First-principles data

| Formula | Space group | Method | Result |
|---|---|---|---|
| CoVO3 | P-1 | r²SCAN+U | root-mean-square displacement of Co along one axis at 298 K 0.070 Å; root-mean-square displacement of V along one axis at 298 K 0.062 Å; root-mean-square displacement of O along one axis at 298 K 0.074 Å |
| rankinite (Ca3Si2O7) | - | DFT (r2SCAN) | root-mean-square displacement of Ca along one axis at 298 K 0.086 Å; root-mean-square displacement of Si along one axis at 298 K 0.069 Å; root-mean-square displacement of O along one axis at 298 K 0.094 Å |
| orthorhombic CoTe2 | - | DFT (r2SCAN) | root-mean-square displacement of Co along one axis at 298 K 0.078 Å; root-mean-square displacement of Te along one axis at 298 K 0.078 Å |
| BiGaBa2O | P21/m | r²SCAN+rVV10 | root-mean-square displacement of Ba along one axis at 298 K 0.112 Å; root-mean-square displacement of Ga along one axis at 298 K 0.113 Å; root-mean-square displacement of Bi along one axis at 298 K 0.108 Å; root-mean-square displacement of O along one axis at 298 K 0.117 Å |